Simulation summary

When wz-GaN:Mg,Ta with 25% Mg and 12.5% Ta as percentages of all cation sites (stress-free, one quasi-random Ga30Mg12Ta6N48 cell) is calculated with hybrid DFT (HSE06) (remark: the same calculation in r2SCAN+rVV10 missed its lab check), the ε_∞,⊥ is 5.19 and the high-frequency dielectric constant parallel to the c axis is 5.36. When a Zn atom (bonded to 4 O; 3.95 Å from the defect) at interstitial H (charge -1; as a hydroxyl; nearest metals Zn at 2.5 Å, Zn at 2.6 Å, Zn at 2.6 Å, In at 2.9 Å and In at 2.9 Å) in amorphous indium gallium zinc oxide with an atomic ratio of In:Ga:Zn = 5:1:3 is calculated with DFT (r2SCAN) (remark: not checked against measurements; a learned potential made the glass; metals trap two of the electrons, and in HSE06 such forms are almost never as stable as charge +1; includes a lasting rearrangement of the glass; without the cell's charged background, about 0.2 eV higher per unit of positive charge; with the core hole its sign may differ), the initial-state Zn 1s core-level binding energy shift relative to the Zn average in the defect-free film is -0.13 eV and the Zn 1s binding energy shift without final-state effects, relative to the same atom in the absence of the defect is -0.03 eV. We ran harmonic transition-state theory on r2SCAN+rVV10//rev-vdW-DF2 on the reaction Co(CH3CH(CH3)NC(CH2)NCH(CH3)CH3)(iPr-amd)* → Co(iPr-amd)* + CH3CH(CH3)NC(CH2)NCH(CH3)CH3* on Si-terminated CoSi2(111) (iPr-amd: N,N'-diisopropylacetamidinate) (remark: the same calculation in rev-vdW-DF2 missed its lab check on barriers) and found that its log10 of the forward rate coefficient in s⁻¹ at 200 °C is 6.2, its log10 of the forward rate coefficient in s⁻¹ at 300 °C is 7.4, its log10 of the forward rate coefficient in s⁻¹ at 400 °C is 8.3 and its log₁₀(k_−1/s⁻¹), reverse step, per site with θ = 1 for each reacting adsorbate, T = 300 °C is -3.9. When the point defect P(N) in beta-trisilicon tetranitride (charge +1, spin 1/2, on the N site with 3 Si at a mean 1.73 Å, about C3h symmetry, nucleus: Si with 4 N at 1.72 to 1.74 Å, 3.97 Å from the atom with the most spin, mean of 6 alike) is calculated with hybrid DFT (HSE06) (remark: this charge is never the stable one; the isotropic part lacks core polarization), the Si-29 contact hyperfine constant is -0.45 MHz and the ²⁹Si dipolar hyperfine coupling T (A∥ = a_iso + 2T) is -0.21 MHz. We ran DFT (r2SCAN) on F on O's site in amorphous In-Zn oxide (In:Zn = 1:1) (at an O site originally bonded to In at 2.10 Å, In at 2.14 Å, In at 2.17 Å, In at 2.18 Å) (remark: a learned potential made the glass; not checked against measurements; one site in one model) and found that its energy of the oxygen vacancy filling reaction with half a molecule of F2 (defect charge 0 unfilled and +1 filled, Fermi level at the conduction band minimum, negative if favoured) is -4.75 eV and its energy of the oxygen vacancy filling reaction with half a molecule of F2 (defect charge +2 unfilled and +1 filled, Fermi level at the conduction band minimum, negative if favoured) is -3.79 eV. We ran DFT (r2SCAN) on an extra In atom in amorphous Si4O5N2 (charge +1, mean over cells) (remark: not checked against measurements; a learned potential made the glass) and found that its migration energy barrier to a distance of 10 Å, referenced to the lowest site is 2.16 eV. We ran r2SCAN+rVV10 on wz-AlN:Be,Si with 16.7% Be and 16.7% Si as percentages of all cation sites (stress-free, one quasi-random Al32Be8Si8N48 cell) and found that its static dielectric tensor component ε_11 = ε_22 at constant strain (3 ∥ c) is 8.70 and its static dielectric constant parallel to c at constant strain, ε_∥^S is 9.92. We ran rev-vdW-DF2 on the atomic F adsorbate on the Ir(111) slab (the most weakly bound atom of an adsorbed layer of 10.3 F atoms/nm² (6 per cell), with the others left on the surface, most stable site) and found that its ν_min(F) (lowest of 3 modes, fixed host) is 129 cm⁻¹, its ν_mid(F) (middle of 3 modes, fixed host) is 171 cm⁻¹ and its frozen-host frequency of the hardest of the three vibrational modes of the fluorine atom is 560 cm⁻¹. We ran DFT (r2SCAN) on a Zn atom (bonded to 4 O; 3.30 Å from the defect) at an O vacancy (charge +2; the missing O was bonded to 1 In, 1 Ga and 1 Zn; nearest metals Ga at 1.8 Å, Zn at 1.8 Å, In at 2.2 Å, Zn at 2.8 Å and Zn at 3.3 Å) in low-density a-InGaZnO4 (ρ = 5.53 g/cm³) (remark: not checked against measurements; a learned potential made the glass; without the cell's charged background, about 0.2 eV higher per unit of positive charge; with the core hole its sign may differ) and found that its initial-state Zn 1s core-level binding energy shift relative to the Zn average in the defect-free film is -0.24 eV and its Zn 1s binding energy shift without final-state effects, relative to the same atom in the absence of the defect is -0.22 eV. We ran scalar-relativistic CCSD(T) on a neutral C atom interacting with a neutral W atom in vacuum (lowest electronic state found, head-on collision, by centre-of-mass energy) (remark: not checked against measurements; lacks spin-orbit coupling, which matters here) and found that its classical turning point at 1 eV is 1.332 Å, its classical turning point at 3 eV is 1.292 Å, its classical turning point at 10 eV is 1.194 Å, its classical turning point at 30 eV is 1.044 Å and its classical turning point at 100 eV is 0.837 Å. When an O atom (bonded to 2 Al at 1.70 to 1.85 Å and 1 Mg at 1.98 Å; bonded to the added Mg; 3.3 Å into the amorphous Al2O3 from the electrode's outer plane) at Mg on Al's site (2.5 Å into the amorphous Al2O3 from the electrode's outer plane) in a stack of amorphous Al2O3 between Mo(110) electrodes with 6.2 more O per nm² is calculated with DFT (r2SCAN) (remark: one small model of the interface; the stack has a lower, rebuilt form), the oxygen net charge from Bader partitioning of the ground-state density is -1.70 e and the electron gain Δn at the core-hole site (bands within ~1 eV of E_F) is 0.00. We ran RPBE//rev-vdW-DF2 on the Sc/Si-terminated ScSi(010) surface with a layer of adsorbed NH3 (lattice parameters c < a < b) (1.16 nm² cell) (remark: not checked against measurements; at best metastable in rev-vdW-DF2; the program warned about an electronic state) and found that its average E_ads at 8.6 adsorbates/nm², negative for exothermic adsorption is -0.24 eV. We ran scalar-relativistic r2SCAN on a neutral Ti atom interacting with a neutral Cr atom in vacuum (lowest electronic state found) and found that its highest occupied molecular orbital energy at a separation of 0.5 Å is -3.29 eV, its highest occupied molecular orbital energy at a separation of 0.6 Å is -3.88 eV, its highest occupied molecular orbital energy at a separation of 0.7 Å is -3.18 eV, its highest occupied molecular orbital energy at a separation of 0.8 Å is -3.56 eV, its highest occupied molecular orbital energy at a separation of 0.9 Å is -5.08 eV and its highest occupied molecular orbital energy at a separation of 1 Å is -3.62 eV. We ran DFT (r2SCAN) on the (B(Si)–Al(Si)) defect complex in 4H-carborundum (4H polytype, charge 0, Cs symmetry, local vibrational mode: the 3rd highest of 3, mostly of atoms other than the defect's B, in a phonon gap) (remark: its lab check passed, but had no case like this; the structure may be metastable in r2SCAN) and found that its harmonic wavenumber ν̃ is 671 cm⁻¹ and its harmonic wavenumber for ¹²C → ¹³C isotopic substitution at a site 1.61 Å from the B atom of the defect is 657 cm⁻¹. We ran scalar-relativistic r2SCAN on an isolated pair of neutral Ti and Cs atoms (lowest electronic state found, the interaction energy over the bare nuclei's repulsion) (remark: not checked against measurements) and found that its φ(r = 0.7 Å) is 0.0259, its φ(r = 0.8 Å) is 0.0188 and its φ(r = 0.9 Å) is 0.0141. When O_ad on acac/Ru(0001) with an acac areal density of 2.5 nm⁻² (1.59 nm² cell, acac: acetylacetonate) is calculated with rev-vdW-DF2, the minimum bond length from adsorbed-species oxygen to surface ruthenium is 2.00 Å. When zinc-blende SiC (3C, F-43m) with 3.7% Sb substitution on the C sublattice (1.8×10²¹ dopants/cm³) (periodic array of neutral dopants, at the undoped r2SCAN lattice, no spin-orbit coupling) is calculated with TASK on r2SCAN geometries (remark: not checked against measurements; the valence band edge is ill-defined), the calculated mean energy of the Sb p level in the gap (above the valence band edge) is 0.37 eV, the calculated bottom of the Sb p level in the gap (above the valence band edge) is -0.09 eV, the calculated top of the Sb p level in the gap (above the valence band edge) is 0.78 eV, the occupation of the Sb p level between the VBM and CBM is 100 % and the share on Sb of the Sb p level in the gap is 33 %. When the aqueous cleavage of the Si-Si bond of Si(SiH3)2(OH)-SiH3 (a cluster model of silicon) by HF (1 further explicit water, etchant at 1 mol/L, associative path) is calculated with PBE0-D3(BJ)/SMD//B3LYP-D4 (remark: this method missed its lab check; the change with temperature is unreliable; a lower path may exist), the log10 of the per-bond transition state theory rate in s⁻¹ at 80 °C in 1 M etchant is -10.4. We ran rev-vdW-DF2//r2SCAN+rVV10 on the reaction Zr(C2H5)* + F* + C2H6(g) → Zr(C2H5)2* + HF(g) at the added Zr atom (originally bonded to 6 F) on β-ZrF4(100) plus one ZrF4 formula unit (1.54 nm² cell) (remark: not checked against measurements) and found that its reaction energy for uptake of the ligand is 2.28 eV. When an O atom (bonded to 3 In at 2.03 to 2.12 Å) in amorphous indium-gallium oxide (2:1 In:Ga) (defect-free, quenched sample 1) is calculated with DFT (r2SCAN) (remark: such values missed their lab check; a learned potential made the glass), the electric quadrupole coupling constant C_Q of the O-17 nucleus is 5.07 MHz and the EFG tensor asymmetry is 0.23. When a Ga atom (bonded to 5 O; 2.69 Å from the defect) at an O vacancy holding one H (charge -1; as H on metal; the missing O was bonded to 3 In and 1 Ga; nearest metals Ga at 1.3 Å, In at 1.7 Å, In at 2.6 Å, In at 2.6 Å and In at 3.7 Å) in amorphous In-Ga oxide (In:Ga = 3:1) is calculated with DFT (r2SCAN) (remark: such values missed their lab check; a learned potential made the glass; metals trap two of the electrons, and in HSE06 such forms are almost never as stable as charge +1; the sign means little, as η is near 1), the ⁷¹Ga quadrupole coupling C_Q (eQV_zz/h) is 15.6 MHz and the EFG tensor asymmetry is 0.92. We ran r2SCAN on r2SCAN+rVV10 geometries on a C atom (in C8H23N4Zr; bonded to 3 H and N; one of 7 alike) of reacted Zr(NMe2)4 (split into C8H23N4Zr (on W) and H (on W)) on bare W(110) surface (coverage 0.88 per nm²) (remark: other products may be lower) and found that its atoms-in-molecules (AIM) charge on C in the ground state is 0.29 e, its net Bader charge of the core-ionized carbon atom, core-hole charge included is -0.82 e, its Bader electrons gained by the adsorbate upon core-hole creation (overestimates the charge transfer) is 0.60 and its spread of initial-state C 1s binding-energy shifts over like sites (maximum minus minimum) is 0.56 eV. When an O atom (bonded to 3 In and 1 Zn; to 2 In and 1 Zn without the defect; 2.65 Å from the defect) at interstitial H (charge -1; as H on metal; nearest metals Zn at 1.8 Å, In at 2.0 Å, In at 2.1 Å, Zn at 3.2 Å and In at 3.3 Å) in amorphous indium gallium zinc oxide with an atomic ratio of In:Ga:Zn = 10:1:1 is calculated with DFT (r2SCAN) (remark: such values missed their lab check; a learned potential made the glass; usually not the lowest form at this charge), the electric quadrupole coupling constant C_Q of the O-17 nucleus is 2.41 MHz and the EFG tensor asymmetry is 0.59. When the point defect Sb(Ba) in tetragonal barium metatitanate is calculated with hybrid DFT (HSE06) (remark: the perfect host is probably unstable at 0 K; this charge state isn't settled), the nearest-neighbor Sb-O distance (charge state +3) is 1.97 Å, the distance of the Sb atom from the lattice site, charge +3 is 0.97 Å, the nearest-neighbor Sb-O distance (charge state +1) is 2.11 Å and the distance of the Sb atom from the lattice site, charge +1 is 0.76 Å.